Calculated properties

- Pb2PdI6 (P21/c): r2SCAN+rVV10 calculated band gap 1.11 eV